Relaxed structures from a DFT study of these cases:
- an N dangling bond (backed by two Ga and one Al) with added F near the interface of Si3N4 on the polar faces of Al0.25Ga0.75N
- an N dangling bond (backed by two Ga and one Al) near the interface of Si3N4 on the polar faces of Al0.25Ga0.75N

They can include metastable forms and reference structures, such as a clean host or a free molecule. Learned potentials proposed many of the starting structures, and made any amorphous part.

A periodic cell (Al20FGa55H20N146Si50, charge -1, net moment 1 μB), relaxed in r2SCAN:
292
Lattice="11.4786 0 0 -0.4415 11.4701 0 -0.3003 -0.2072 23.7841" pbc="T T T"
N 10.149 1.233 0.443
N 0.031 6.627 0.542
N 9.156 4.433 0.676
N 6.944 2.004 0.821
N 3.812 2.725 0.838
N 0.732 3.523 0.831
N 6.072 5.045 0.771
N 4.26 11.094 0.788
N 1.596 0.42 0.942
N 8.273 7.396 0.88
N 5.184 8.032 0.901
N 2.097 8.904 0.851
N 10.547 9.679 0.853
N 3.071 5.8 0.952
Ga 8.712 2.49 1.215
Al 0.353 1.676 1.335
Ga 10.13 7.86 1.33
Al 9.156 10.956 1.264
Ga 6.453 0.316 1.44
Ga 3.316 0.905 1.43
Ga 5.656 3.212 1.415
Ga 10.936 4.87 1.396
Ga 1.772 7.053 1.381
Al 0.81 10.193 1.429
N 7.329 10.437 1.429
Ga 2.55 4.092 1.459
Ga 7.816 5.577 1.454
Al 4.729 6.265 1.453
Ga 6.913 8.61 1.542
Ga 3.869 9.344 1.499
N 8.767 2.516 3.246
N 9.237 10.946 3.245
N 0.331 1.76 3.261
N 10.944 4.844 3.309
N 10.076 7.836 3.287
N 0.847 10.076 3.335
N 6.474 0.232 3.417
N 3.457 0.958 3.381
N 5.63 3.334 3.371
N 2.55 4.054 3.407
N 7.803 5.545 3.37
N 4.794 6.326 3.374
N 1.713 7.112 3.377
N 3.874 9.32 3.425
N 6.916 8.572 3.468
Ga 1.652 0.45 3.918
Ga 10.075 1.24 3.938
Ga 6.976 2.028 3.934
Ga 9.182 4.278 3.947
Al 3.015 5.824 3.927
Ga 10.526 9.653 3.926
Ga 7.434 10.433 3.924
Ga 3.875 2.752 3.992
Ga 0.779 3.513 3.963
Al 6.061 5.062 3.979
Ga -0.057 6.606 3.99
Ga 8.312 7.335 3.986
Al 5.185 8.071 4.024
Al 2.116 8.855 4.002
Ga 4.304 11.146 4.047
N 1.669 0.455 5.893
N 10.076 1.223 5.895
N 6.967 1.958 5.907
N 3.872 2.743 5.934
N 0.753 3.536 5.919
N 9.232 4.294 5.898
N 6.085 5.04 5.862
N 2.976 5.836 5.851
N -0.052 6.55 5.941
N 8.317 7.351 5.919
N 5.163 8.123 5.901
N 2.142 8.845 5.902
N 10.516 9.641 5.881
N 7.399 10.447 5.902
N 4.338 11.122 5.996
Al 6.527 0.204 6.52
Ga 8.742 2.491 6.513
Ga 5.648 3.253 6.535
Ga 2.547 4.043 6.525
Al 10.962 4.793 6.52
Ga 7.853 5.549 6.499
Ga 4.751 6.313 6.522
Al 1.7 7.088 6.493
Ga 10.094 7.867 6.534
Ga 6.955 8.642 6.498
Al 3.868 9.359 6.532
Ga 0.807 10.139 6.55
Ga 9.185 10.906 6.531
Ga 3.427 0.957 6.57
Ga 0.36 1.73 6.56
N 6.518 0.202 8.428
N 10.975 4.777 8.414
N 7.806 5.538 8.431
N 1.708 7.085 8.381
N 6.924 8.615 8.444
N 3.9 9.319 8.418
N 3.401 0.988 8.53
N 0.399 1.686 8.528
N 8.74 2.486 8.452
N 5.611 3.271 8.491
N 2.594 3.994 8.484
N 4.808 6.303 8.476
N 10.087 7.899 8.473
N 0.824 10.179 8.521
N 9.192 10.9 8.487
Ga 9.181 4.294 9.023
Ga -0.058 6.59 9.025
Ga 8.293 7.347 9.01
Al 5.201 8.079 9.029
Ga 10.069 1.217 9.111
Ga 6.962 1.982 9.09
Al 3.881 2.742 9.106
Ga 0.825 3.501 9.133
Al 6.085 5.018 9.051
Ga 3.002 5.802 9.093
Ga 2.132 8.847 9.118
Ga 7.409 10.397 9.086
Ga 4.293 11.123 9.072
Al 1.698 0.438 9.173
Ga 10.538 9.681 9.195
N 9.178 4.286 10.939
N 6.105 4.982 10.94
N -0.034 6.625 10.942
N 8.32 7.36 10.914
N 5.186 8.072 10.912
N 3.89 2.743 11
N 2.949 5.826 11.036
N 7.415 10.394 11.047
N 4.25 11.034 11.012
N 1.667 0.432 11.09
N 10.054 1.272 11.053
N 7.024 1.962 11.059
N 0.809 3.474 11.127
N 2.159 8.794 11.08
N 10.538 9.735 11.211
Ga 10.952 4.844 11.511
Ga 6.451 0.151 11.602
Al 8.773 2.555 11.577
Ga 5.655 3.208 11.633
Ga 7.844 5.593 11.568
Ga 4.768 6.26 11.562
Ga 10.074 7.88 11.601
Ga 6.96 8.577 11.558
Al 3.907 9.252 11.611
Ga 3.453 0.948 11.72
Al 0.338 1.686 11.655
Al 1.653 7.057 11.673
Ga 2.598 4.039 11.782
Ga 9.115 11.005 11.777
Ga 0.922 10.1 11.89
H 0.224 1.485 13.231
H 3.659 1.088 13.288
N 6.103 0.01 13.438
N 8.938 2.913 13.38
N 10.779 5.166 13.421
N 6.948 8.255 13.433
N 8.048 5.719 13.473
N 4.994 6.105 13.457
N 1.378 7.136 13.534
N 9.955 7.774 13.485
N 2.98 4.244 13.644
N 4.027 8.687 13.556
N 5.594 3.125 13.728
N 9.03 -0.028 13.811
H -0.026 4.506 13.848
N 1.538 9.818 13.826
H 6.571 3.376 13.924
Si 9.14 4.535 13.924
Si 8.35 7.365 13.989
H 4.227 9.618 13.958
Si -0.233 6.804 14.091
Si 5.459 7.619 14.052
Si 4.575 4.642 14.212
H 0.466 2.631 14.286
Si 2.347 8.335 14.326
H 9.347 10.962 14.379
Si 5.64 1.337 14.481
Si 6.968 11.162 14.502
Si 8.862 1.699 14.573
N 0.572 3.386 14.976
Si 2.197 3.877 15.105
Si 0.864 10.59 15.135
N 7.286 1.368 15.169
N 1.546 0.791 15.395
N 10.645 10.682 15.501
N 9.214 4.303 15.592
N 3.396 2.723 15.708
N 8.386 7.742 15.682
N 4.683 0.459 15.791
N 10.12 1.836 15.767
N -0.391 6.716 15.814
N 5.641 7.676 15.762
N 6.592 10.156 15.803
N 4.744 4.824 15.943
Si 10.64 3.454 16.013
N 2.775 8.063 16.017
Si -0.088 0.791 16.158
Si 3.038 1.165 16.154
H 9.07 5.106 16.192
N 1.999 5.242 16.207
Si 7.028 8.556 16.313
Si 9.786 7.57 16.672
Si 4.562 3.337 16.838
Si 4.329 7.959 16.76
N 1.206 9.997 16.769
Si 5.279 10.848 16.806
H 6.452 2.061 16.935
Si 0.545 5.745 16.946
Si 3.473 5.393 17.045
Si -0.491 10.123 17.155
N -0.355 4.2 17.445
N 4.201 9.593 17.416
Si 2.442 9.188 17.487
N 5.723 2.365 17.588
N 10.144 8.857 17.627
H 6.821 6.045 17.712
N 2.606 1.35 17.803
N -0.158 0.287 17.86
N 9.423 6.373 17.877
N 6.89 0.111 18.05
N 4.054 6.711 17.955
N 7.064 8.772 18.029
N 3.519 4.005 18.05
H 2.009 0.628 18.183
H 8.826 2.17 18.433
N 0.71 6.764 18.354
Si 7.972 5.987 18.627
Si 2.689 2.74 18.792
Si 7.427 10.353 18.767
Si 10.11 3.92 18.895
Si 5.945 1.274 19.009
N 9.688 2.234 18.971
Si 10.647 6.584 19.07
N 8.382 4.434 19.213
Si 10.394 0.697 19.272
N 2.021 8.902 19.265
N 9.021 10.7 19.427
Si 6.538 8.156 19.602
Si 4.287 6.296 19.676
N 5.008 -0.043 19.832
N 1.321 3.051 19.818
Si 1.61 7.282 19.807
N 10.981 5.053 19.88
N 3.82 2.312 19.991
N 5.444 4.912 20.022
N 2.588 5.873 20.129
N 7.565 6.88 20.092
N 10.109 7.77 20.1
N 6.423 2.486 20.237
N 4.93 7.925 20.15
N 6.66 9.791 20.222
Si 7.123 4.069 20.29
N 2.144 0.319 20.374
Si 9.871 9.429 20.374
Si 1.144 4.682 20.451
Si 4.908 3.377 20.617
Si 1.7 10.072 20.572
Si 3.782 0.745 20.655
Si 4.841 9.766 20.69
Si 1.146 1.626 20.901
N 11.008 1.017 20.989
N -0.023 9.915 21.002
Si 8.861 7.322 21.168
H 7.693 1.192 21.253
N 0.804 7.359 21.486
H 0.325 8.262 21.528
H -0.208 10.803 21.471
N 8.66 9.007 21.604
N 3.186 9.899 21.573
N 8.333 0.565 21.75
Si 7.337 10.318 21.847
N 7.353 4.348 22.036
N 0.795 4.832 22.172
N 9.571 6.056 22.207
N 4.086 0.958 22.336
Si 9.768 1.366 22.311
N 4.516 3.661 22.273
N 5.593 10.171 22.305
N 1.681 2.312 22.398
N 10.115 3.109 22.368
H 5.48 6.159 22.399
Si -0.117 6.249 22.502
Si 8.957 4.437 22.689
Si 5.766 4.764 22.799
Si 4.089 10.85 22.829
Si 3.427 2.425 22.898
Si 0.381 3.367 22.89
F 8.094 10.317 23.389
H 7.937 7.193 23.647
H 1.871 8.677 23.613
H 10.25 9.466 23.611
H 4.905 7.887 23.665

A periodic cell (Al20FGa55H20N146Si50), relaxed in r2SCAN:
292
Lattice="11.4786 0 0 -0.4415 11.4701 0 -0.3003 -0.2072 23.7841" pbc="T T T"
N 10.177 1.215 0.481
N 0.027 6.636 0.536
N 9.166 4.401 0.673
N 6.969 1.974 0.804
N 3.818 2.716 0.835
N 0.74 3.528 0.831
N 6.078 5.026 0.765
N 2.1 8.901 0.837
N 10.528 9.695 0.842
N 4.271 11.08 0.779
N 1.61 0.421 0.946
N 3.082 5.805 0.942
N 8.298 7.358 0.895
N 5.203 8.033 0.884
Ga 8.732 2.487 1.232
Al 0.383 1.692 1.347
Ga 10.127 7.862 1.331
N 7.431 10.426 1.277
Ga 3.33 0.901 1.438
Ga 5.672 3.195 1.401
Ga 10.94 4.874 1.393
Ga 7.829 5.56 1.437
Al 4.744 6.261 1.442
Ga 1.774 7.05 1.371
Al 0.82 10.192 1.416
Al 9.271 11.005 1.393
Ga 6.451 0.306 1.459
Ga 2.564 4.097 1.454
Ga 6.95 8.57 1.491
Ga 3.875 9.331 1.494
N 0.352 1.767 3.27
N 8.781 2.519 3.255
N 10.955 4.851 3.307
N 10.096 7.85 3.291
N 0.857 10.081 3.326
N 9.252 10.957 3.297
N 6.505 0.215 3.403
N 3.478 0.96 3.384
N 5.651 3.329 3.36
N 2.569 4.062 3.403
N 7.816 5.554 3.361
N 4.816 6.336 3.364
N 1.726 7.116 3.37
N 6.938 8.623 3.417
N 3.886 9.324 3.417
Ga 1.671 0.453 3.923
Ga 6.991 2.027 3.939
Ga 9.193 4.292 3.949
Al 3.034 5.834 3.922
Ga 10.099 1.268 3.968
Ga 3.893 2.759 3.991
Ga 0.798 3.527 3.966
Al 6.079 5.064 3.972
Ga -0.042 6.612 3.99
Ga 8.326 7.35 3.966
Al 5.206 8.085 4.006
Al 2.129 8.858 3.998
Ga 10.554 9.649 3.953
Ga 7.454 10.443 3.975
Ga 4.321 11.145 4.048
N 2.994 5.849 5.848
N 1.686 0.465 5.896
N 10.093 1.24 5.914
N 6.982 1.964 5.908
N 3.889 2.755 5.932
N 0.77 3.55 5.922
N 9.246 4.307 5.9
N 6.101 5.049 5.856
N -0.037 6.562 5.941
N 8.328 7.368 5.904
N 5.189 8.136 5.886
N 2.16 8.855 5.899
N 10.536 9.652 5.897
N 7.417 10.458 5.923
N 4.359 11.132 5.994
Al 6.541 0.218 6.534
Ga 8.754 2.509 6.523
Ga 5.663 3.265 6.537
Ga 2.564 4.057 6.526
Al 10.977 4.806 6.525
Ga 7.867 5.564 6.496
Ga 4.769 6.325 6.517
Al 1.716 7.098 6.494
Ga 10.107 7.875 6.537
Ga 6.971 8.648 6.508
Al 3.888 9.367 6.528
Ga 9.208 10.921 6.547
Ga 3.445 0.969 6.57
Ga 0.383 1.746 6.569
Ga 0.83 10.149 6.559
N 6.533 0.218 8.437
N 10.988 4.793 8.42
N 7.823 5.558 8.431
N 1.723 7.098 8.382
N 6.942 8.628 8.45
N 3.92 9.33 8.416
N 3.418 1.004 8.531
N 0.416 1.704 8.537
N 8.753 2.507 8.462
N 5.627 3.288 8.494
N 2.608 4.01 8.486
N 4.825 6.319 8.475
N 10.102 7.912 8.476
N 0.845 10.194 8.529
N 9.209 10.917 8.497
Ga 9.196 4.317 9.033
Ga -0.042 6.605 9.03
Ga 8.311 7.362 9.02
Al 5.22 8.093 9.034
Ga 10.084 1.239 9.115
Ga 6.976 2.001 9.097
Al 3.895 2.76 9.108
Ga 0.839 3.521 9.139
Al 6.104 5.036 9.053
Ga 3.019 5.818 9.093
Ga 2.152 8.858 9.118
Ga 7.425 10.411 9.088
Ga 4.306 11.136 9.07
Al 1.716 0.456 9.177
Ga 10.556 9.695 9.194
N 6.127 5.003 10.946
N 8.341 7.382 10.926
N 5.21 8.089 10.919
N 3.901 2.766 11.005
N 9.192 4.316 10.955
N 2.965 5.843 11.039
N -0.018 6.644 10.951
N 7.429 10.413 11.048
N 4.261 11.051 11.01
N 1.685 0.455 11.099
N 10.066 1.297 11.057
N 7.037 1.982 11.066
N 0.817 3.497 11.136
N 2.18 8.807 11.082
N 10.557 9.756 11.212
Ga 10.965 4.868 11.53
Ga 6.463 0.168 11.596
Al 8.784 2.581 11.581
Ga 5.668 3.231 11.635
Ga 7.858 5.622 11.588
Ga 4.782 6.275 11.561
Ga 10.097 7.902 11.606
Ga 6.982 8.598 11.567
Al 3.928 9.269 11.612
Ga 3.473 0.97 11.717
Al 0.349 1.708 11.659
Al 1.669 7.072 11.678
Ga 2.604 4.059 11.787
Ga 9.129 11.026 11.762
Ga 0.943 10.117 11.873
H 0.223 1.51 13.235
H 3.712 1.122 13.293
N 6.096 0.009 13.427
N 8.94 2.946 13.387
N 10.792 5.201 13.453
N 8.073 5.772 13.503
N 5.01 6.113 13.457
N 1.395 7.15 13.548
N 9.992 7.818 13.498
N 6.98 8.286 13.453
N 4.06 8.695 13.559
N 5.581 3.142 13.728
N 2.959 4.277 13.657
N 9.024 -0.005 13.803
N 1.578 9.83 13.812
H 6.555 3.393 13.94
H -0.016 4.534 13.872
Si 9.147 4.566 13.937
Si 8.395 7.418 14.011
Si 5.491 7.622 14.049
H 4.261 9.629 13.955
Si -0.212 6.84 14.116
Si 4.561 4.657 14.213
H 0.449 2.651 14.29
Si 2.385 8.342 14.317
H 9.326 10.972 14.355
Si 5.612 1.344 14.456
Si 6.96 11.18 14.49
Si 8.842 1.721 14.566
N 0.556 3.39 14.999
Si 2.178 3.898 15.119
Si 0.9 10.606 15.104
N 7.266 1.384 15.15
N 1.531 0.807 15.37
N 10.674 10.648 15.524
N 9.205 4.318 15.604
N 3.378 2.739 15.707
N 8.464 7.859 15.717
N 4.664 0.465 15.775
N 10.101 1.835 15.762
N 5.691 7.658 15.759
N 6.592 10.177 15.796
N 4.716 4.837 15.945
N -0.379 6.787 15.865
Si 10.621 3.456 16.024
N 2.809 8.045 16.006
Si -0.095 0.807 16.131
Si 3.028 1.178 16.141
H 9.05 5.112 16.212
N 1.956 5.252 16.244
Si 7.037 8.59 16.31
Si 9.81 7.58 16.745
N 1.287 10.024 16.744
Si 4.546 3.346 16.839
Si 4.372 7.93 16.752
Si 5.273 10.864 16.788
H 6.434 2.068 16.936
Si 0.505 5.748 17.002
Si 3.449 5.395 17.052
Si -0.365 10.197 17.145
N 4.243 9.576 17.388
N 11.08 4.206 17.465
Si 2.508 9.166 17.45
N 5.703 2.369 17.587
H 6.815 6.029 17.666
N 2.596 1.354 17.787
N 10.313 8.906 17.785
N -0.138 0.315 17.853
N 9.4 6.425 17.932
N 6.853 0.117 18.046
N 4.056 6.701 17.953
N 7.076 8.767 18.023
N 3.5 4.006 18.053
H 2.033 0.62 18.19
N 0.608 6.74 18.44
H 8.73 2.139 18.522
Si 7.925 5.982 18.63
Si 2.675 2.735 18.788
Si 7.368 10.356 18.765
Si 10.062 3.881 18.9
Si 5.915 1.274 19.015
N 9.644 2.202 18.964
N 8.352 4.42 19.189
Si 10.567 6.505 19.218
N 2.101 8.849 19.185
Si 10.359 0.678 19.263
N 8.99 10.658 19.329
Si 10.108 9.288 19.485
Si 6.501 8.124 19.59
Si 4.271 6.278 19.675
N 4.977 -0.066 19.817
N 1.304 3.034 19.818
Si 1.603 7.269 19.791
N 10.927 4.972 19.928
N 3.811 2.301 19.979
N 5.421 4.9 20.021
N 2.563 5.862 20.13
N 7.492 6.841 20.086
N 4.888 7.917 20.134
N 6.399 2.476 20.24
N 9.897 7.763 20.16
N 6.643 9.744 20.206
Si 7.104 4.052 20.289
N 2.14 0.32 20.354
N -0.036 9.887 20.447
Si 1.706 10.065 20.43
Si 1.125 4.658 20.464
Si 3.77 0.739 20.649
Si 4.891 3.368 20.614
Si 4.772 9.729 20.662
Si 1.134 1.602 20.895
N 11.002 0.949 20.973
H -0.398 10.701 20.96
Si 8.688 7.354 21.305
N 0.7 7.371 21.413
H 0.157 8.234 21.369
N 3.111 9.872 21.529
N 8.385 0.389 21.73
H 7.553 0.968 21.898
Si 7.226 10.076 21.854
N 7.342 4.322 22.033
N 0.777 4.835 22.181
N 9.546 6.02 22.207
N 8.179 8.694 22.172
N 4.059 0.939 22.332
Si 9.795 1.292 22.296
N 4.502 3.645 22.271
N 5.491 10.132 22.263
N 1.663 2.298 22.391
N 10.109 3.051 22.363
H 5.465 6.141 22.393
Si -0.168 6.243 22.493
Si 8.953 4.408 22.682
Si 5.758 4.75 22.792
Si 4.023 10.82 22.807
Si 3.413 2.412 22.896
Si 0.369 3.356 22.889
H 4.918 7.885 23.647
H 1.876 8.676 23.599
H 10.16 9.481 23.601
F 7.599 10.707 23.6
H 7.962 7.322 23.665

A periodic cell (Al20FGa55H20N146Si50), relaxed in r2SCAN:
292
Lattice="11.4786 0 0 -0.4415 11.4701 0 -0.3003 -0.2072 23.7841" pbc="T T T"
N 0.008 6.629 0.528
N 10.126 1.28 0.636
N 7.536 10.434 0.615
N 9.139 4.431 0.696
N 6.952 2.014 0.817
N 3.787 2.725 0.844
N 0.732 3.53 0.846
N 6.052 5.032 0.763
N 4.25 11.097 0.814
N 3.075 5.818 0.941
N 8.291 7.373 0.875
N 5.21 8.059 0.878
N 2.091 8.909 0.855
N 10.555 9.655 0.895
N 1.597 0.433 0.995
Ga 6.553 0.27 1.334
Ga 8.717 2.5 1.268
Al 9.246 10.997 1.302
Al 0.357 1.698 1.403
Ga 5.641 3.194 1.415
Ga 10.924 4.863 1.404
Al 4.738 6.282 1.445
Ga 1.76 7.055 1.371
Ga 10.133 7.842 1.355
Ga 6.981 8.702 1.388
Ga 3.317 0.918 1.481
Ga 2.541 4.113 1.462
Ga 7.795 5.574 1.458
Ga 3.869 9.334 1.506
Al 0.819 10.201 1.463
N 9.191 10.934 3.221
N 6.525 0.188 3.301
N 0.339 1.767 3.315
N 8.755 2.534 3.283
N 10.938 4.851 3.318
N 10.078 7.839 3.3
N 6.934 8.64 3.332
N 3.472 0.967 3.414
N 5.628 3.329 3.369
N 2.551 4.07 3.413
N 7.794 5.559 3.372
N 4.804 6.338 3.364
N 1.709 7.119 3.372
N 3.874 9.323 3.423
N 0.844 10.084 3.362
Ga 1.663 0.456 3.947
Ga 10.064 1.249 3.941
Ga 6.971 2.008 3.909
Al 3.021 5.84 3.928
Ga 8.295 7.363 3.949
Ga 10.519 9.654 3.93
Ga 7.435 10.431 3.949
Ga 3.875 2.769 4.006
Ga 0.782 3.53 3.985
Ga 9.174 4.297 3.964
Al 6.06 5.062 3.979
Ga -0.056 6.609 4.001
Al 5.214 8.092 3.978
Al 2.118 8.858 4.01
Ga 4.34 11.149 4.014
N 1.678 0.463 5.915
N 10.077 1.228 5.899
N 6.964 1.952 5.891
N 3.875 2.757 5.945
N 0.758 3.553 5.939
N 9.233 4.31 5.913
N 6.088 5.047 5.862
N 2.984 5.851 5.854
N 8.31 7.372 5.892
N 5.189 8.136 5.867
N 2.152 8.852 5.909
N 10.517 9.655 5.883
N 7.403 10.455 5.904
N -0.048 6.563 5.951
N 4.36 11.133 5.972
Al 6.533 0.213 6.53
Ga 8.738 2.501 6.508
Ga 5.654 3.259 6.535
Ga 2.554 4.059 6.536
Al 10.964 4.807 6.536
Ga 7.854 5.569 6.497
Ga 4.761 6.33 6.515
Al 1.706 7.098 6.502
Ga 10.09 7.877 6.529
Ga 6.962 8.649 6.507
Al 3.887 9.368 6.516
Ga 9.191 10.918 6.542
Ga 3.443 0.964 6.568
Ga 0.365 1.742 6.566
Ga 0.815 10.145 6.556
N 6.527 0.213 8.435
N 10.979 4.793 8.431
N 7.814 5.56 8.435
N 1.714 7.094 8.391
N 3.917 9.329 8.41
N 3.415 0.998 8.533
N 0.406 1.702 8.539
N 8.743 2.503 8.455
N 5.621 3.284 8.496
N 2.601 4.008 8.496
N 4.817 6.32 8.478
N 10.091 7.91 8.474
N 6.935 8.627 8.451
N 0.834 10.189 8.53
N 9.198 10.914 8.496
Ga 9.184 4.314 9.032
Ga -0.053 6.606 9.035
Ga 8.303 7.361 9.025
Al 5.213 8.091 9.037
Ga 10.074 1.236 9.112
Ga 6.969 1.995 9.095
Al 3.889 2.755 9.11
Ga 0.832 3.518 9.142
Al 6.096 5.034 9.054
Ga 3.013 5.816 9.1
Ga 2.147 8.857 9.114
Ga 7.416 10.409 9.092
Ga 4.302 11.132 9.075
Al 1.708 0.453 9.173
Ga 10.546 9.691 9.194
N 8.335 7.38 10.935
N 5.207 8.086 10.925
N 3.896 2.76 11.011
N 9.184 4.314 10.957
N 6.122 4.999 10.951
N 2.962 5.84 11.049
N -0.027 6.644 10.959
N 4.26 11.045 11.018
N 1.679 0.451 11.099
N 10.06 1.294 11.059
N 7.031 1.974 11.067
N 0.814 3.495 11.144
N 2.177 8.801 11.083
N 7.423 10.409 11.054
N 10.55 9.751 11.217
Ga 10.959 4.865 11.53
Ga 6.46 0.163 11.61
Al 8.776 2.578 11.58
Ga 5.664 3.223 11.635
Ga 7.852 5.62 11.596
Ga 4.78 6.272 11.569
Ga 10.089 7.9 11.619
Ga 6.978 8.596 11.578
Al 3.923 9.264 11.617
Ga 3.468 0.964 11.722
Al 0.344 1.705 11.658
Al 1.664 7.068 11.682
Ga 2.604 4.055 11.795
Ga 9.124 11.023 11.763
Ga 0.941 10.112 11.867
H 0.216 1.514 13.236
H 3.705 1.109 13.298
N 6.103 0.003 13.448
N 8.923 2.944 13.386
N 10.789 5.195 13.459
N 8.072 5.774 13.517
N 5.02 6.111 13.466
N 9.987 7.815 13.518
N 6.981 8.294 13.471
N 1.393 7.137 13.557
N 4.061 8.684 13.569
N 5.595 3.131 13.732
N 2.977 4.27 13.67
N 9.021 -0.013 13.809
N 1.591 9.815 13.806
H 6.573 3.377 13.93
H -0.013 4.532 13.87
Si 9.143 4.561 13.941
Si 8.389 7.42 14.033
H 4.255 9.621 13.964
Si -0.216 6.834 14.125
Si 5.493 7.621 14.061
Si 4.584 4.648 14.217
H 0.473 2.659 14.29
Si 2.386 8.327 14.323
H 9.333 10.969 14.353
Si 5.626 1.336 14.481
Si 6.965 11.171 14.515
Si 8.847 1.714 14.56
N 0.581 3.389 15.007
Si 2.204 3.891 15.134
Si 0.914 10.594 15.093
N 7.279 1.377 15.175
N 1.555 0.795 15.352
N 10.685 10.641 15.493
N 9.214 4.311 15.609
N 10.122 1.836 15.733
N 3.412 2.727 15.716
N 4.688 0.453 15.81
N 5.688 7.665 15.775
N 8.453 7.861 15.751
N 6.607 10.19 15.845
N 4.752 4.823 15.949
N -0.377 6.784 15.879
Si 10.638 3.453 16.02
N 2.805 8.03 16.02
Si -0.08 0.802 16.097
Si 3.045 1.165 16.14
H 9.077 5.118 16.202
N 1.979 5.239 16.277
Si 7.025 8.599 16.346
N 1.28 10.008 16.736
Si 4.602 3.324 16.843
Si 9.813 7.581 16.761
Si 4.364 7.925 16.765
Si 5.289 10.851 16.851
H 6.492 2.033 16.976
Si 0.514 5.745 17.015
Si 3.486 5.372 17.06
Si -0.374 10.199 17.123
N 4.231 9.566 17.404
N 11.085 4.213 17.462
Si 2.501 9.165 17.456
N 5.75 2.338 17.612
H 6.814 5.994 17.611
N -0.135 0.317 17.81
N 2.584 1.343 17.775
N 10.299 8.92 17.79
N 9.392 6.431 17.955
N 4.081 6.683 17.971
N 3.562 3.988 18.061
N 7.008 8.768 18.079
N 6.848 0.05 18.187
H 1.97 0.64 18.158
H 8.757 2.14 18.262
N 0.586 6.743 18.459
Si 7.911 5.933 18.588
N 9.6 2.203 18.827
Si 2.746 2.709 18.781
Si 10.038 3.871 18.874
Si 7.402 10.311 18.929
Si 5.882 1.261 19.085
Si 10.368 0.733 19.212
N 8.338 4.399 19.178
Si 10.553 6.498 19.248
N 2.099 8.848 19.195
N 9.011 10.699 19.357
Si 10.106 9.329 19.486
Si 6.43 8.027 19.568
Si 4.236 6.229 19.693
N 1.44 3.065 19.839
Si 1.588 7.273 19.796
N 3.978 2.178 19.865
N 10.91 4.945 19.931
N 4.577 11.283 19.916
N 5.406 4.86 20.035
N 2.539 5.86 20.139
N 7.429 6.753 20.052
N 9.837 7.8 20.164
N 4.843 7.884 20.187
N 2.153 0.321 20.348
N 6.446 2.447 20.302
Si 7.112 4.035 20.307
N 6.909 9.434 20.431
N -0.038 9.898 20.438
Si 1.687 10.067 20.429
Si 1.129 4.654 20.475
Si 4.917 3.318 20.637
Si 3.786 0.676 20.663
N 10.985 1.093 20.811
Si 4.721 9.64 20.8
Si 1.117 1.617 20.858
H -0.413 10.697 20.962
Si 8.591 7.342 21.203
N 0.654 7.365 21.391
H 0.138 8.245 21.356
N 7.741 8.992 21.643
N 3.047 9.832 21.591
H 7.494 1.103 21.815
N 7.32 4.327 22.047
N 8.214 0.438 22.098
N 0.724 4.831 22.183
N 9.466 6.086 22.198
N 4.003 0.939 22.344
N 4.455 3.622 22.262
N 5.392 10.153 22.346
Si 9.818 1.086 22.436
N 1.618 2.289 22.389
N 10.088 2.999 22.421
H 5.418 6.123 22.384
Si -0.205 6.251 22.493
Si 7.09 10.358 22.618
F 10.029 11.01 22.613
Si 8.927 4.359 22.71
Si 5.722 4.736 22.796
Si 3.35 2.406 22.913
Si 0.313 3.338 22.898
Si 3.904 10.829 22.863
H 7.997 7.096 23.645
H 4.869 7.893 23.641
H 1.858 8.7 23.617
H 10.326 9.505 23.663
